{"formula": "C", "sg": "Fd-3m", "case": "Ge on C's site next to Mg on C's site, charge +1, spin 1/2, about Cs symmetry, nucleus: C with 4 C at 1.49 to 1.54 Å, 2.42 Å from the atom with the most spin", "xc": "DD-PBE0 on HSE06 geometries", "isotropic ¹³C hyperfine coupling constant [MHz]": 5.51, "anisotropic ¹³C HFC A_aniso (A∥ = A_iso + 2A_aniso) [MHz]": 2.43, "Voronoi spin population of the atom [electrons]": 0.016}
{"formula": "4H-SiC", "case": "sulfur–vacancy complex (S_C–V_Si), 4H polytype, charge -1, spin 1/2, on the hexagonal site of C and the quasi-cubic site of Si, about C1 symmetry, nucleus: C with 4 Si at 1.87 to 1.91 Å, 2.91 Å from the atom with the most spin", "xc": "HSE06 hybrid DFT", "isotropic ¹³C hyperfine coupling constant [MHz]": 18.0, "anisotropic ¹³C HFC A_aniso (A∥ = A_iso + 2A_aniso) [MHz]": 4.89, "Voronoi spin population of the atom [electrons]": 0.044, "s-orbital spin population in the atom's PAW sphere [electrons]": 0.003, "p-projected spin magnetization within the atom's PAW sphere [electrons]": 0.025}